Crystal & Space group & Method & Optical reflectivity R at 450 nm [%] & Optical reflectivity R at 550 nm [%] & Optical reflectivity R at 633 nm [%] & Optical reflectivity R at 650 nm [%] \\
\hline
Y2Ni3IrSi4 & P-4m2 & r²SCAN & 45 & 46 & 52 & 52 \\
InIrCu$_2$ & P4/mmm & r²SCAN & 53 & 51 & 56 & 57 \\
AuCuTe$_2$ & I-42d & r²SCAN+rVV10 & 5 & 68 & 82 & 82 \\
Ba5La3Te8 & R-3m & r²SCAN+rVV10 & 23 & 14 & 10 & 9 \\
Au$_{12}$Ag$_3$Sb & P4/mmm & r²SCAN & 53 & 63 & 79 & 81 \\
Co$_2$NbB$_2$ & P2$_1$/m & r²SCAN & 52 & 55 & 57 & 57 \\
TiTe3 & P21/m & r²SCAN+rVV10 & 52 & 47 & 43 & 43 \\
IrRuCa$_2$Si$_2$ & P-4m2 & r²SCAN & 39 & 44 & 51 & 52 \\